Ba₂SrC₄N₂ (P2₁/c), temperature: 300
functional: derived from AMSET without the carriers' screening of phonons (r2SCAN's bands fitted to HSE06's, with spin-orbit coupling), and from the phonons' Boltzmann equation (r2SCAN)
peak figure of merit with electrons at 900 K for the lattice scaled from 300 K: 0.71

K₂AuP (Cmcm), temperature: 600, bands: hse06, carriers: electrons, doping: 19
functional: perturbation theory (r2SCAN)
electronic permittivity, as AMSET was given it: 6.1

MgGe₂B₁₂ (Pnma)
functional: r2SCAN+rVV10
bulk modulus: 167 GPa

MgV₆O₁₅ (Cm)
functional: DFT (r2SCAN)
remark: the magnetic order is undecided
magnetic moment: 0.1 μB/atom

CsUO3 (Pm-3m)
functional: DFT (r2SCAN)
density: 8.24 g/cm³
energy above competing phases: -12 meV/atom
cohesive energy: 6.04 eV/atom

Na₄Li₂Lu₄O₉ (P2₁/m)
functional: hybrid DFT (HSE06)
formation energy: -2.7 eV/atom

La2SnS5 (Pbam)
functional: r2SCAN+rVV10
computed Kane energy of the transition across the least direct gap: 0.75 eV

NaBi₃S₅ (C2/m)
functional: DD-RSH-CAM with spin-orbit coupling
computed excess of the least direct gap over the band gap by DD-RSH-CAM: 0.02 eV